Computed values

HSE06-D3(BJ)//r²SCAN+rVV10 run on α-cristobalite SiO2(101) with 4.9 Q3 silanols (single Si-OH) per nm², reaction O-H* + SiMe3(NEt2) → O-SiMe2(NEt2)* + CH4 (first ligand exchange), in-plane supercell area 1.63 nm² (remark: not checked against measurements) finished: adsorption energy before reaction (negative if bound) = -0.99 eV, reaction energy (from the separated reactants to the separated products) = -1.90 eV, reaction energy (from the separated reactants to the separated products, at the best site found) = -2.05 eV, reaction energy (from the separated reactants to the adsorbed products, before desorption) = -2.13 eV, desorption energy of the gaseous product = 0.22 eV
ωB97M-V//r²SCAN+rVV10 run on Si(100)-(2×1), with one H on each dimer atom, reaction Si-H* + ZrCp(NMe2)3 → Si-Zr(C5H5)(NMe2)2* + HNMe2 (ligand exchange on a hydrogen-ended surface), 1.18 nm² cell (remark: not checked against measurements) finished: adsorption energy before reaction (negative if bound) = -0.81 eV, reaction energy (from the separated reactants to the separated products) = -0.38 eV, reaction energy (from the separated reactants to the adsorbed products, before desorption) = -0.87 eV, desorption energy of the gaseous product = 0.49 eV
RPBE//r²SCAN+rVV10 run on amorphous HfO2 with 6.7 F/nm², ligand transfer F* + Hhfac → hfac* + HF, which hands hfac to a top Hf atom (originally bonded to 5 F and 1 O), 1.19 nm² slab cell (remark: not checked against measurements; one patch of a glass that a learned potential made; the surface is metastable, as it has a lower form) finished: adsorption energy before reaction (negative if bound) = 0.34 eV, reaction energy (from the separated reactants to the separated products) = 0.20 eV, reaction energy (from the separated reactants to the adsorbed products, before desorption) = 0.79 eV, desorption energy of the gaseous product = -0.59 eV, reaction energy (from the separated reactants to the separated products, in the surface's lowest form found) = 0.89 eV
r²SCAN+rVV10 run on Ge(111), with one H on each top Ge atom, reaction Ge-H* + Hf(NMe2)4 → Ge-Hf(NMe2)3* + HNMe2 (ligand exchange on a hydrogen-ended surface), in-plane supercell area 1.25 nm² (remark: not checked against measurements) finished: adsorption energy before reaction (negative if bound) = -0.61 eV, reaction energy (from the separated reactants to the separated products) = -0.42 eV, reaction energy (from the separated reactants to the adsorbed products, before desorption) = -0.85 eV, desorption energy of the gaseous product = 0.43 eV
RPBE//r²SCAN+rVV10 run on H-covered Si(001)-2×1, reaction GeH4(g) + H* → GeH3* + H2(g) (exchange with a surface group; the molecule's Ge atom gives one of its own H atoms to the leaving group, and takes the surface's) at a surface Ge atom next to Ge, 2.36 nm² cell (remark: not checked against measurements) finished: adsorption energy before reaction (negative if bound) = 0.18 eV, reaction energy (from the separated reactants to the separated products) = -0.23 eV, reaction energy (from the separated reactants to the adsorbed products, before desorption) = -0.22 eV, desorption energy of the gaseous product = -0.01 eV
RPBE//r²SCAN+rVV10 run on otherwise H-terminated 4H-SiC(000-1) with bilayer steps, reaction Al(CH3)3(g) → Al(CH3)2* + CH3* (dissociative adsorption) at two neighbouring atoms of a step's edge (bare Si and bare Si), in-plane supercell area 2.62 nm² (remark: not checked against measurements; a structure isn't fully relaxed; its electronic state is in doubt) finished: adsorption energy before reaction (negative if bound) = -0.49 eV, reaction energy (from the separated reactants to the product) = -1.80 eV
r²SCAN+rVV10 run on hydroxyl-terminated α-Al2O3(0001), 15.3 bridging OH per nm², reaction O-H* + WF6 → O-WF5* + HF (first ligand exchange), in-plane supercell area 1.37 nm² (remark: not checked against measurements) finished: adsorption energy before reaction (negative if bound) = -0.89 eV, reaction energy (from the separated reactants to the separated products) = -0.50 eV, reaction energy (from the separated reactants to the separated products, at the best site found) = -0.55 eV, reaction energy (from the separated reactants to the adsorbed products, before desorption) = -1.23 eV, desorption energy of the gaseous product = 0.73 eV
RPBE//r²SCAN+rVV10 run on (100) crystal plane of beta-phase ZrF4, as a surface, ligand transfer F* + AlCl2(CH3) → Cl* + AlFCl(CH3), which hands Cl to a top Zr atom (originally bonded to 6 F), 1.54 nm² slab cell (remark: not checked against measurements) finished: adsorption energy before reaction (negative if bound) = 0.03 eV, reaction energy (from the separated reactants to the separated products) = 0.16 eV, reaction energy (from the separated reactants to the adsorbed products, before desorption) = -0.03 eV, desorption energy of the gaseous product = 0.19 eV
rev-vdW-DF2//r²SCAN+rVV10 run on β-Si3N4(0001) with 6.0 NH2 and 6.0 NH per nm², reaction N-H* + Hf(OtBu)4 → N-Hf(OtBu)3* + tBuOH (first ligand exchange), 1.50 nm² cell (remark: not checked against measurements) finished: adsorption energy before reaction (negative if bound) = -0.77 eV, reaction energy (from the separated reactants to the separated products) = 0.05 eV, reaction energy (from the separated reactants to the separated products, at the best site found) = 0.05 eV, reaction energy (from the separated reactants to the adsorbed products, before desorption) = -0.16 eV, desorption energy of the gaseous product = 0.21 eV
rev-vdW-DF2//r²SCAN+rVV10 run on HfF4 surface with (100) orientation, ligand transfer F* + GeCl4 → Cl* + GeFCl3, which hands Cl to a top Hf atom (originally bonded to 6 F), 1.52 nm² slab cell (remark: not checked against measurements) finished: adsorption energy before reaction (negative if bound) = -0.41 eV, reaction energy (from the separated reactants to the separated products) = 0.37 eV, reaction energy (from the separated reactants to the adsorbed products, before desorption) = -0.05 eV, desorption energy of the gaseous product = 0.42 eV